{"compound": "YAg8", "space_group": "I4/mmm", "method": "PET-MAD-S 1.6 (machine-learned potential)", "formation enthalpy [eV atom⁻¹]": -0.07}
{"compound": "cubic Ba6TiO8", "space_group": "No. 225", "method": "SevenNet-l3i5+D3(BJ) (machine-learned potential)", "formation enthalpy [eV atom⁻¹]": -2.68}
{"compound": "tetragonal Mg4SnSb", "space_group": "No. 123", "method": "BEEF-vdW", "remark": "doubtful: it includes the strain energy of another functional's geometry", "formation enthalpy [eV atom⁻¹]": -0.14}
{"compound": "tetragonal Ca6GaAl", "space_group": "No. 139", "method": "MACE-MPA-0 (machine-learned potential)", "formation enthalpy [eV atom⁻¹]": -0.17}
{"compound": "tetragonal TaNiGa", "space_group": "No. 107", "method": "HSE06 hybrid DFT", "remark": "doubtful: it includes the strain energy of another functional's geometry", "formation enthalpy [eV atom⁻¹]": -0.32}
{"compound": "YAl2InN4", "space_group": "C2/m", "method": "AM05", "remark": "doubtful: it includes the strain energy of another functional's geometry", "formation enthalpy [eV atom⁻¹]": -0.84}
{"compound": "trigonal LaAuZnAs2", "space_group": "No. 156", "method": "vdW-DF2", "remark": "doubtful: it includes the strain energy of another functional's geometry", "formation enthalpy [eV atom⁻¹]": -0.54}
{"compound": "orthorhombic Zr4Pt2Pd2Al3Ga", "space_group": "No. 44", "method": "DFT (PBEsol)", "formation enthalpy [eV atom⁻¹]": -0.86}
{"compound": "tetragonal K5PtAuO2", "space_group": "No. 123", "method": "DFT (PBEsol)", "formation enthalpy [eV atom⁻¹]": -0.71}
{"compound": "orthorhombic Sr2Pb", "space_group": "No. 62", "method": "PET-OMat-S (machine-learned potential)", "formation enthalpy [eV atom⁻¹]": -0.55}
{"compound": "Cd3Zn3Te4Se2", "space_group": "Cm", "method": "DFT (PBEsol)", "formation enthalpy [eV atom⁻¹]": -0.43}
{"compound": "Ba2BiSbO6", "space_group": "C2/m", "method": "DFT (PBEsol)", "formation enthalpy [eV atom⁻¹]": -2.17}
{"compound": "MgSc5Zn4", "space_group": "P4/mmm", "method": "vdW-DF-cx", "remark": "doubtful: it includes the strain energy of another functional's geometry", "formation enthalpy [eV atom⁻¹]": -0.32}
{"compound": "orthorhombic Sc4GaN5", "space_group": "No. 71", "method": "DFT-LDA", "remark": "doubtful: it includes the strain energy of another functional's geometry", "formation enthalpy [eV atom⁻¹]": -2.13}
{"compound": "triclinic Ba3Hf3As2P4", "space_group": "No. 2", "method": "DFT (PBEsol)", "formation enthalpy [eV atom⁻¹]": -1.13}
{"compound": "tetragonal Ni3B", "space_group": "No. 82", "method": "DFT (PBEsol)", "formation enthalpy [eV atom⁻¹]": -0.26, "lab value": "Ni3B (orthorhombic, Pnma): formation enthalpy -88.9 kJ/mol (298 K)"}
{"compound": "rhombohedral MgSc4PtCu2", "space_group": "No. 166", "method": "HSE06 hybrid DFT", "remark": "doubtful: it includes the strain energy of another functional's geometry", "formation enthalpy [eV atom⁻¹]": -0.51}
{"compound": "L12 Ni3Si", "method": "r2SCAN+rVV10", "formation enthalpy [eV atom⁻¹]": -0.45, "lab value": "formation enthalpy -149.1 kJ/mol (298 K)"}
{"compound": "monoclinic Mg2ZnAl3Sb3Te3", "space_group": "No. 8", "method": "WC", "formation enthalpy [eV atom⁻¹]": -0.36}
{"compound": "monoclinic CdSn5O6", "space_group": "No. 6", "method": "rev-vdW-DF2", "formation enthalpy [eV atom⁻¹]": -1.35}
{"compound": "orthorhombic Ga3Al2AsNP3", "space_group": "No. 20", "method": "r2SCAN meta-GGA", "formation enthalpy [eV atom⁻¹]": -0.59}
{"compound": "Y4N3", "space_group": "R-3m", "method": "HSE06 hybrid DFT", "remark": "doubtful: it includes the strain energy of another functional's geometry", "formation enthalpy [eV atom⁻¹]": -1.57}
{"compound": "tetragonal Ti2CoCu", "space_group": "No. 99", "method": "DFT (PBEsol)", "formation enthalpy [eV atom⁻¹]": -0.14}
{"compound": "tetragonal VCr2Mn3", "space_group": "No. 123", "method": "BEEF-vdW", "remark": "doubtful: it includes the strain energy of another functional's geometry", "formation enthalpy [eV atom⁻¹]": -0.04}
{"compound": "orthorhombic Sc2Pt5Ge", "space_group": "No. 55", "method": "r2SCAN-L", "remark": "doubtful: it includes the strain energy of another functional's geometry", "formation enthalpy [eV atom⁻¹]": -0.92}
{"compound": "orthorhombic Ta2InSe2S2", "space_group": "No. 44", "method": "DFT (PBEsol)", "formation enthalpy [eV atom⁻¹]": -0.91}
{"compound": "Pd3CuGa2", "space_group": "P4/mmm", "method": "r2SCAN meta-GGA", "formation enthalpy [eV atom⁻¹]": -0.48}
{"compound": "monoclinic wolframite-type CuWO4", "method": "DFT (PBEsol)", "remark": "not the ground state", "formation enthalpy [eV atom⁻¹]": -1.61, "lab value": "CuWO4 (P-1): formation enthalpy -1105 kJ/mol (298 K)"}
{"compound": "orthorhombic Zr2SSe3", "space_group": "No. 31", "system": "freestanding sheet, 1L", "method": "rVV10", "formation enthalpy [eV atom⁻¹]": -1.31}
{"compound": "tetragonal LaPdMnGe2", "space_group": "No. 119", "method": "DFT (PBEsol)", "formation enthalpy [eV atom⁻¹]": -0.68}
{"compound": "monoclinic Ga3Al2BAs6", "space_group": "No. 5", "method": "HSE06 hybrid DFT", "formation enthalpy [eV atom⁻¹]": -0.38}
{"compound": "monoclinic Co5Cu2", "space_group": "No. 12", "method": "BLYP", "remark": "doubtful: it includes the strain energy of another functional's geometry", "formation enthalpy [eV atom⁻¹]": 0.15}